{"compound": "SnGe2SiTe8", "space_group": "P-4", "method": "MACE-MPA-0+D3(BJ) (machine-learned potential)", "atomic volume [Å³ per atom]": 32.7}
{"compound": "Cu4Mg2Ca (100)", "space_group": "I4/mmm", "system": "slab thickness = 6.6 Å", "method": "DFT-PBEsol", "remark": "doubtful", "electronic density of states near the Fermi level (within about 0.2 eV) [states/eV per atom]": 0.499}
{"compound": "TlKSe3 (110)", "space_group": "Cmc2_1", "system": "slab thickness = 18.0 Å", "method": "HISS+SOC", "valence band maximum below the vacuum level [eV]": 5.34}
{"compound": "Co2B", "space_group": "I4/mcm", "system": "N substituting for B, 1 in 8", "method": "DFT-PBEsol", "substitutional energy [eV]": 2.64}
{"compound": "Sr2Zn2P3", "space_group": "P-1", "system": "As substituting for P (4-fold site), 1 in 12", "method": "PBEsol+D3", "calculated energy of the lowest unoccupied state relative to the highest occupied state [eV]": 0.161}
{"compound": "hexagonal uranium disilicide (11-20)", "system": "slab thickness = 8.0 Å", "method": "DFT-PBEsol", "electronic density of states near the Fermi level (within about 0.2 eV) [states/eV per atom]": 2.098, "spin polarization near E_F [%]": 55.97, "maximum local spin moment [μ_B]": 1.611}
{"compound": "CsAuF6 (cesium hexafluoroaurate)", "space_group": "R-3", "system": "(11-20) slab, slab thickness = 4.0 Å", "method": "DFT-r2SCAN", "conduction band minimum below the vacuum level [eV]": 6.13}
{"compound": "AcNaTe2", "system": "(11-20)-cut slab, thickness ≈ 9 Å, indexed as {110} in the underlying cubic cell, La substituted for the outermost Ac", "method": "DFT-HSE06", "conduction band minimum below the vacuum level [eV]": 2.79}
{"compound": "Au4Pt5 (110)", "space_group": "I4/mmm", "system": "slab thickness = 12.0 Å", "method": "DFT-r2SCAN", "average nearest-neighbor distance [Å]": 2.771, "distance between the top and bottom atomic planes of the slab [Å]": 10.20, "shortest nearest-neighbor distance [Å]": 2.707}
{"compound": "Nb2Si25C27", "space_group": "Imm2", "system": "pair in the close arrangement", "method": "PET-OMat-S (machine-learned potential)", "pair interaction energy E_int (negative values indicate attraction) [eV]": -0.033}
{"compound": "Pd3Pt12Ru", "space_group": "P4/mmm", "system": "Co on the Pt site (site 3 of 5), substituted fraction x = 1/24", "method": "AM05", "electronic density of states near the Fermi level (within about 0.4 eV) [states/eV per atom]": 1.465, "spin polarization near E_F [%]": -5.12, "maximum local spin moment [μ_B]": 2.068}
{"compound": "Cu9AuPt2", "space_group": "P4/mmm", "system": "neutral Cu vacancy (site 2 of 4), periodic cell with 48 atoms", "method": "DFT-r2SCAN", "electronic density of states near the Fermi level (within about 0.4 eV) [states/eV per atom]": 0.338}
{"compound": "ZnHf4Mg (101)", "space_group": "P4/mmm", "system": "slab thickness = 12.2 Å", "method": "HSEsol", "remark": "doubtful: it includes the strain energy of another functional's geometry", "surface formation energy [J/m²]": 2.03}
{"compound": "ZnCd5S4Se2", "space_group": "P1", "system": "Cl on the S site (site 1 of 4), substituted fraction x = 1/8", "method": "N12", "substitutional energy [eV]": 0.64}
{"compound": "IrNaRb2Cl6 (11-20)", "space_group": "P-3m1", "system": "slab thickness = 10.5 Å", "method": "DFT-HSE06", "surface formation energy [J/m²]": 0.15}
{"compound": "AuRh3Y2", "space_group": "R-3m", "method": "DFT-r2SCAN", "lattice parameter along the a axis [Å]": 5.390, "c lattice constant [Å]": 13.05}
{"compound": "PdAg3", "space_group": "P63/mmc", "system": "(10-10) surface, 9.8 Å film", "method": "DFT-HSE06", "calculated bandgap energy [eV]": 0.00}
{"compound": "EuF3 (europium(III) fluoride)", "space_group": "Pnma", "method": "MVS", "maximum local spin moment [μ_B]": 5.846}
{"compound": "NiAgIn2", "space_group": "Imm2", "system": "(010) surface, 10.8 Å film", "method": "r2SCAN+rVV10", "electron work function [eV]": 4.34}
{"compound": "Bi2Se3 (bismuth(III) selenide)", "space_group": "P2_1/m", "system": "(100) slab, slab thickness = 7.2 Å", "method": "DFT-PBEsol", "valence band maximum below the vacuum level [eV]": 5.64}
{"compound": "CuNiLa2Ge2 (11-20)", "space_group": "P-6m2", "system": "slab thickness = 4.2 Å", "method": "DFT (LDA)", "electron work function [eV]": 3.85}
{"compound": "TaTi2B6", "space_group": "P-31m", "system": "neutral H interstitial defect, supercell size: 27 atoms, reference: pure elements", "method": "DFT-r2SCAN", "defect formation energy [eV]": 2.07}
{"compound": "NbTaTl4Rb2Se8", "space_group": "P-42m", "method": "DFT-HSE06", "calculated bandgap energy [eV]": 2.82}
{"compound": "Fe2LuSi2 (100)", "space_group": "I4/mmm", "system": "slab thickness = 7.7 Å", "method": "PBEsol+DMFT", "largest screened d-shell local moment in the paramagnetic phase [μ_B]": 1.371, "highest instantaneous on-site magnetic moment of the d electrons [μ_B]": 2.044, "quasiparticle mass enhancement 1/Z": 2.434}
{"compound": "Pt4CaSi2", "space_group": "P4_2/mnm", "system": "neutral interstitial Si, periodic cell with 28 atoms", "method": "DFT-r2SCAN", "maximum change in position of a host atom [Å]": 0.812}
{"compound": "Al3InP3As", "space_group": "Pmm2", "system": "neutral P-on-As antisite defect, supercell size: 64 atoms, reference: pure elements", "method": "DFT (LDA)", "remark": "doubtful: it includes the strain energy of another functional's geometry", "defect formation energy [eV]": -0.21}
{"compound": "Co4Ir3", "space_group": "R-3m", "method": "r2SCAN+rVV10", "atomic volume [Å³ per atom]": 12.5}
{"compound": "ZnSrSb2", "space_group": "Pnma", "method": "PET-OMAD-S (machine-learned potential)", "formation energy from the elements [eV/atom]": -0.58}
{"compound": "AlGa2LaMg", "space_group": "I-4m2", "system": "neutral La-on-Mg antisite defect, periodic cell with 25 atoms", "method": "DFT-PBEsol", "electronic density of states near the Fermi level (within about 0.4 eV) [states/eV per atom]": 0.495}
{"compound": "MoW5 (110)", "space_group": "C2/m", "system": "slab thickness = 6.0 Å", "method": "r2SCAN+SOC", "electron work function [eV]": 4.17}
{"compound": "TaHf3S2Se6", "space_group": "P2/m", "system": "2D form, 2 ML", "method": "rVV10", "calculated bandgap energy [eV]": 0.00}
{"compound": "Pt4S4Se3Te", "space_group": "Pm", "system": "neutral S-on-Pt antisite defect (site 2 of 4), supercell size: 24 atoms, reference: pure elements", "method": "HSE06+D3(BJ)", "remark": "doubtful: it includes the strain energy of another functional's geometry", "defect formation energy [eV]": 2.79}